Calculated properties

CH₃C(CH₃)NH adsorbed on the Mo (321) facet; rev-vdW-DF2; shortest bond from adsorbate C to surface Mo 2.22 Å; shortest bond from adsorbate N to surface Mo 2.10 Å; C-C bond length within the adsorbate 1.51 Å; C-N bond length within the adsorbate 1.42 Å